Relaxed structures from a DFT study of the aqueous cleavage of the Si-N bond of Si(SiH3)3-NHSiH3 (a cluster model of silicon-rich nitride) by OH⁻; 3 further explicit waters

They can include metastable forms and fragments. Learned potentials proposed many of the starting structures.

The reactants' complex (20 H, 1 N, 4 O and 5 Si atoms, charge -1, singlet), relaxed in B3LYP-D4 in a continuum of water:
30
pbc="F F F"
Si 0.454 3.233 -0.413
Si 1.068 0.988 -0.088
Si 3.402 0.908 0.215
Si 0.572 -0.204 -2.05
N 0.198 0.317 1.273
Si 0.052 0.986 2.862
O -2.434 -2.438 -0.208
O -2.652 0.146 0.285
O -0.135 -2.58 0.969
O -2.298 -2.951 -2.758
H 1.002 3.691 -1.718
H 0.991 4.125 0.648
H -1.026 3.379 -0.443
H 4.111 1.55 -0.926
H 3.793 1.621 1.462
H 3.879 -0.498 0.326
H 0.913 -1.643 -1.902
H 1.399 0.358 -3.152
H -0.859 -0.094 -2.434
H 0.133 -0.719 1.238
H -0.264 2.431 2.733
H 1.292 0.869 3.678
H -1.04 0.289 3.584
H -3.1 -2.982 0.235
H -2.618 -0.847 0.101
H -1.755 0.34 0.622
H 0.493 -2.872 0.293
H -1.046 -2.562 0.499
H -2.365 -2.752 -1.76
H -2.161 -2.086 -3.17

The products' complex (20 H, 1 N, 4 O and 5 Si atoms, charge -1, singlet), relaxed in B3LYP-D4 in a continuum of water:
30
pbc="F F F"
Si 0.694 -2.552 2.659
Si 0.33 -1.26 0.717
Si 2.111 -1.759 -0.751
Si -1.604 -2.155 -0.304
N -0.354 1.451 -1.681
Si 0.486 2.885 -2.164
O -3.023 1.774 -0.724
O 0.193 0.325 1.01
O -2.099 1.248 1.874
O 2.295 1.913 0.946
H -0.425 -2.41 3.635
H 0.816 -4.002 2.332
H 1.943 -2.149 3.368
H 2.193 -3.224 -1.019
H 3.429 -1.335 -0.197
H 1.951 -1.074 -2.066
H -1.472 -3.627 -0.505
H -1.862 -1.547 -1.64
H -2.823 -1.928 0.523
H -0.112 1.075 -0.75
H 0.245 3.93 -1.14
H -0.061 3.33 -3.471
H 1.961 2.734 -2.324
H -2.142 1.704 -1.168
H -0.364 0.682 -2.354
H -2.806 1.592 0.218
H -2.551 0.511 2.311
H -1.211 0.87 1.574
H 2.758 1.705 0.122
H 1.505 1.293 0.963

An intermediate (20 H, 1 N, 4 O and 5 Si atoms, charge -1, singlet), relaxed in B3LYP-D4 in a continuum of water:
30
pbc="F F F"
Si 1.875 0.926 -0.877
Si -0.405 0.336 -0.805
Si -1.455 0.499 -2.908
Si -0.868 2.851 -0.579
N -1.331 0.065 0.688
Si -2.128 -1.424 1.095
O 2.854 -1.013 2.32
O 1.581 -2.774 0.694
O 0.578 0.499 2.89
O -0.154 -1.468 -0.856
H 2.866 -0.193 -0.933
H 2.288 1.778 0.278
H 2.118 1.751 -2.098
H -2.931 0.653 -2.734
H -1.281 -0.653 -3.85
H -0.996 1.713 -3.647
H -0.712 3.387 0.822
H -0.013 3.783 -1.393
H -2.265 3.295 -0.936
H -1.802 0.882 1.073
H -1.21 -2.467 1.611
H -2.928 -2.013 -0.011
H -3.08 -1.093 2.194
H 2.432 -1.665 1.701
H 3.519 -0.553 1.786
H 1.046 -3.357 1.254
H 1.402 0.001 2.687
H -0.014 0.32 2.127
H 0.098 -1.791 -1.732
H 0.916 -2.273 0.14
